DFT results

r2SCAN with HSE06 band edges predicts that Au_Bi in Aurivillius-phase SBT (#36) (remark: a further charge may be stable) has a lowest stable charge of -2 e.
DD-RSH-CAM gives Au_Y in yttrium aluminum garnet (Y₃Al₅O₁₂) a lowest stable charge of -2 e.
HSE06 gives Moᵢ in ordered Mg₀.₅Zn₀.₅Se (#115) (chemically ordered alloy) (remark: a lower state may be missing; a charge may not be stable; this method missed its lab check) a lowest stable charge of -1 e.
r2SCAN with HSE06 band edges gives Rh_Zn in ordered Mg₀.₅Zn₀.₅O (#26) (chemically ordered alloy) a lowest stable charge of 0.00 e.